a slab model of the tetragonal ZrO2 (001) surface (P42/nmc, free-standing, 4 cation layers) (indexed on a 3.6 × 3.6 × 5.2 Å cell, with 2 H2O taken up on each face per 26 Å² cell) was studied in r2SCAN+rVV10 (remark: not checked against measurements; the film left that phase as it relaxed, and what it became depends on the search; sensitive to the arrangement of H), where its absolute electrostatic potential energy difference between the vacuum regions on either side of the slab equals 0.00 eV.